Calculated properties

Within r²SCAN, oxygen interstitial in an tungsten(110)/amorphous Al2O3/tungsten(110) stack (depth in electrode 3.5 Å (from interface 1), sheet density 8.8×10¹³ cm⁻²) (remark: one site in one model; not checked against measurements) is found to have a formation energy with the electron reservoir at the electrode Fermi level and O2 molecules as the atomic reservoir of 0.31 eV.
an O vacancy in a stack of amorphous SiO2 between Ru(0001) electrodes with 1.1 more O per nm² (1.8 Å from the electrode's outer plane at interface 2, at a site bonded to 2 Ru + 1 Si, 10.5×10¹³ per cm²) was studied in r²SCAN (remark: one site in one model; not checked against measurements), where its formation energy with the electron reservoir at the electrode Fermi level and O2 molecules as the atomic reservoir equals 4.31 eV, its O scavenging energy, site to electrode interstitial (negative if favorable) equals 5.25 eV and its E(O moved to nearer interface) − E(O at this site) equals 1.29 eV.
Within LAK, the O vacancy in Pt(111)/m-HfO2(010)/Pt(111) (interface 2, m-HfO2 side, 6.3 Å from the electrode's surface plane, site bonded to 3 Hf, 9.4×10¹³ /cm²) (remark: one site in one model; includes a wider rearrangement of the stack; a lone defect's would differ; includes a false magnetism of the electrode; far spins add noise; not checked against measurements) is found to have a formation energy with the electron reservoir at the electrode Fermi level and O2 molecules as the atomic reservoir of 4.95 eV, an O scavenging energy, site to electrode interstitial (negative if favorable) of 6.21 eV and an E(O moved to nearer interface) − E(O at this site) of 2.46 eV.
the O vacancy in TiN(001)/a-HfO2/TiN(001) (at interface 2, 2.2 Å away from the last atomic plane of the electrode, bonded to 3×Hf and 1×Ti, 8.6×10¹³ cm⁻²) was studied in HSE (remark: one site in one model; the defect moves or rebonds away from this site; not checked against measurements), where its formation energy with the electron reservoir at the electrode Fermi level and O2 molecules as the atomic reservoir equals 5.06 eV, its O scavenging energy, site to electrode interstitial (negative if favorable) equals 6.72 eV, its gettering energy of this site's O at pre-existing N vacancies in the electrode (negative = favorable) equals 1.04 eV and its E(O moved to nearer interface) − E(O at this site) equals 0.59 eV.
Within HSE, oxygen vacancy in TiN(001)/a-Al2O3/TiN(001) stack with 5.2 extra O atoms per nm² (at interface 1, 1.9 Å away from the last atomic plane of the electrode, bonded to 2×Al and 1×Ti, 8.6×10¹³ cm⁻²) (remark: one site in one model; includes a wider rearrangement of the stack; not checked against measurements) is found to have a formation energy with the electron reservoir at the electrode Fermi level and O2 molecules as the atomic reservoir of 5.57 eV, an O scavenging energy, site to electrode interstitial (negative if favorable) of 7.31 eV, a gettering energy of this site's O at pre-existing N vacancies in the electrode (negative = favorable) of 1.11 eV and an E(O moved to nearer interface) − E(O at this site) of 3.57 eV.
N on O's site in a stack of monoclinic HfO2(001) between TaN(001) electrodes (2.1 Å from the electrode's outer plane at interface 1, at a site bonded to 2 Hf + 1 Ta, 7.5×10¹³ per cm²) was studied in GGA-PBEsol (remark: one site in one model; includes a wider rearrangement of the stack; not checked against measurements), where its formation energy at the metal gate Fermi level, chemical potentials from N2 and O2 molecules equals 2.34 eV.
interstitial H in a stack of amorphous HfO2 and amorphous SiO2 between TiN(001) electrodes with 1.7 more O per nm² (1.0 Å from the electrode's outer plane at interface 1 (with the amorphous HfO2), 8.6×10¹³ per cm²) was studied in HSE (remark: one site in one model; not checked against measurements), where its formation energy with the electron reservoir at the electrode Fermi level and H2 molecules as the atomic reservoir equals 0.32 eV.
interstitial O in a stack of monoclinic HfO2(010) between W(110) electrodes with 5.6 more O per nm² (1.3 Å from the electrode's outer plane at interface 2, 9.4×10¹³ per cm²) was studied in GGA-PBEsol (remark: one site in one model; not checked against measurements), where its formation energy with the electron reservoir at the electrode Fermi level and O2 molecules as the atomic reservoir equals -3.77 eV.
a Ru vacancy in a stack of amorphous Al2O3 between Ru(0001) electrodes (site in the electrode's interface layer (interface 1), CN(O) = 1, CN(Ru) = 9, 10.5×10¹³ cm⁻²) was studied in GGA-PBEsol (remark: one site in one model; includes a wider rearrangement of the stack; not checked against measurements), where its formation energy at the electrode's Fermi level (against hcp Ru) equals 1.54 eV.
Within r²SCAN, La replacing Hf in the TaC(001)/m-HfO2(001)/TaC(001) MIM stack (interface 1, m-HfO2 side, 8.4 Å from the electrode's surface plane, site bonded to 7 O, 7.5×10¹³ /cm²) (remark: one site in one model; not checked against measurements) is found to have a ΔE_form (Fermi level of the electrode, dhcp La and hcp Hf reference phases) of 0.18 eV.
Within r²SCAN, a Ti vacancy in a stack of monoclinic ZrO2(010) between TiN(001) electrodes (site in the electrode's interface layer (interface 1), CN(N) = 5, CN(O) = 1, 9.2×10¹³ cm⁻²) (remark: one site in one model; includes a wider rearrangement of the stack; not checked against measurements) is found to have a formation energy at the electrode's Fermi level (against hcp Ti) of 4.01 eV.
an O vacancy in a stack of orthorhombic Hf0.5Zr0.5O2 between TiN(111) electrodes with 5.6 more O per nm² (4.0 Å from the electrode's outer plane at interface 2, in the orthorhombic Hf0.5Zr0.5O2, at a site bonded to 2 Hf + 2 Zr, 6.3×10¹³ per cm²) was studied in r²SCAN (remark: one site in one model; not checked against measurements), where its formation energy with the electron reservoir at the electrode Fermi level and O2 molecules as the atomic reservoir equals 6.44 eV, its O scavenging energy, site to electrode interstitial (negative if favorable) equals 7.57 eV, its gettering energy of this site's O at pre-existing N vacancies in the electrode (negative = favorable) equals 1.50 eV and its E(O moved to nearer interface) − E(O at this site) equals 2.61 eV.